crystal & space group & case & functional & computed band gap [eV] \\
\hline
Ru2Ni3Al3Si2 & Amm2 & - & LDA & 0.0 \\
Sc$_8$SnPb$_3$N$_2$ & Amm2 & - & PBEsol & 0.0 \\
ZrNi$_2$Sb & P6$_3$/mmc & - & AM05 & 0.0 \\
Fe3CoNi8 & Cmmm & +1.5% biaxial strain in the (001) plane, other dimensions held & PBEsol & 0.0 \\
Ca$_6$Si$_2$NF & Fm-3m & - & HSE06 & 0.7 \\
ZrSn$_3$Se$_6$Te$_2$ & P3m1 & on the lattice of ZrPt3Se6Te2 & HSE06 & 0.0 \\
C$_{18}$H$_{12}$N$_4$ & P-1 & - & SCC-DFTB+LJ (tight binding) & 1.9 \\
ordered Cd$_{0.2}$Zn$_{0.8}$O & I4/mmm & -2% biaxial strain in the (001) plane & LDA & 0.0 \\